Computed values

Within PBEsol ΔSCF on HSE06 geometries, a C atom (bonded to 4 Si at 1.84 to 1.89 Å; 1.9 Å from the defect's centre; 0.3 Å into the 4H-SiC from the interface) at a Si dangling bond (backed by three C) (charge 0; spin moment 1 μB; 0.3 Å into the 4H-SiC from the interface) in a stack of SiO$_2$ on a 4H-SiC(1-100) substrate (remark: atoms' shifts narrowly missed their lab check; one small model of the interface) is found to have a contribution of initial-state effects to the carbon 1s XPS shift compared with the same atom without the defect of 0.11 eV and a C 1s ΔBE, final-state part (with defect minus without, same atom) of -0.09 eV.

Within r2SCAN ΔSCF on r2SCAN+rVV10 geometries, a C atom (in C5H7O2; bonded to O and 2 C; one of 2 alike) of reacted acetylacetone (enol) (split into C5H7O2 (on La) and H (on O)) on hexagonal La$_2$O$_3$(0001) hydroxylated to 10.0 OH groups/nm² (at a coverage of 0.83/nm²) (remark: not checked against measurements; one of several forms of this termination; the surface is metastable, as it has a lower form; other products may be lower) is found to have an initial-state part of the C 1s shift (relative to C bonded to O and 2 C in gaseous Hacac, C-O 1.25 Å, C-C 1.43 to 1.50 Å) of -0.73 eV.